HSE06-D3(BJ)//r²SCAN+rVV10 with a CCSD(T) cluster correction run on hydroxylated (101) face of α-cristobalite (SiO2) bearing 4.9 Q³ silanols per nm², etch step (*NH)(*O)2SiF + HF(g) + HF(g) → (*NH)(*O)SiF2 + *OH + HF(g) (HF breaking the Si-O back bond, with a second HF as the proton's relay; NH in place of one of the site's O neighbours), supercell cross-section 1.63 nm² (remark: r2SCAN+rVV10 missed its lab check on barriers; a higher saddle may lie on the way) finished: Ea (from the adsorbed state) = 1.72 eV, transition-state energy relative to the separated reactants = 0.55 eV, energy barrier for the back reaction from the adsorbed product complex = 0.76 eV
ωB97M-V//r²SCAN+rVV10 with a CCSD(T) cluster correction run on strained Si(001)-2x1:H (−1.5% in-plane, negative for compression), reaction Ge2H6(g) + H* → GeH3* + GeH4(g) (exchange with a surface group; the molecule's Ge atom gives one of its own H atoms to the leaving group, and takes the surface's) at a surface Si atom, periodic surface cell, 2.29 nm² (remark: not checked against measurements) finished: Ea from the adsorbed state = 1.93 eV, transition-state energy relative to the separated reactants = 1.49 eV, reverse barrier height with respect to the products in their adsorbed state = 1.86 eV, effective energy barrier including the desorption step (largest climb from any state to any later state) = 1.93 eV